{"formula": "LaSb (110) surface", "sg": "P4/mmm", "case": "11.7 Å thin film", "xc": "MGGAC", "calculated band gap [eV]": 0.0, "lab value": "bulk LaSb (NaCl type, Fm-3m): band gap = 0 eV (a metal, no gap)"}
{"formula": "Au₃In₃Sn₂ (110) surface", "sg": "Pmm2", "case": "7.1 Å thin film", "xc": "WC", "calculated band gap [eV]": 0.0}